DFT results

Compound; Symmetry; System; Theory; Remark; Result
Mo atom inserted into amorphous Zn2SiO4; -; charge state +3, averaged over cells; DFT (r2SCAN); a learned potential made the glass; "q_Bader(Mo) at the starting point of migration 1.98 e; N↑ − N↓ in the initial state of migration 3 μB; d_min(Mo–X), X = any atom, migration initial state 2.07 angstrom; E_strain of the glass (initial state of migration) 5.54 eV"
Mg1 Ni6 Si6; No. 191; crystal structure from r2SCAN; LAK; -; "resistivity–mean free path product for transport along a, constant-λ approximation 24.7 ×10⁻¹⁶ Ω m²; ρ₀λ product along c (constant mean free path approximation) 8.37 ×10⁻¹⁶ Ω m²; ρλ product (constant mean free path, from the direction-averaged conductivity) 15.0 ×10⁻¹⁶ Ω m²"
MoO(C2H5)Cl3* + H* -> MoOCl3* + C2H6* on Mo (110); -; -; r2SCAN+rVV10//rev-vdW-DF2; this method puts whole depositions too far uphill; reaction energy for separately adsorbed reactants and products -0.47 eV
Si-terminated fluorite NiSi2(111) / about 10 Å of melt-quenched TaN / Si-terminated fluorite NiSi2(111) junction; -; lowest total energy among 3 small samples, order bottom to top, close-packed directions parallel, twinned leads; RPBE; "the same calculation in r2SCAN missed its lab check; a learned potential made the glass"; "rigid-separation work at the weakest cleavage plane 2.02 J m⁻²; relaxed W_sep at the weakest rigid cut 1.76 J m⁻²; rigid work of separation (between the lower NiSi2 and the TaN) 2.90 J/m²; rigid work of separation (between the TaN and the upper NiSi2) 2.58 J/m²"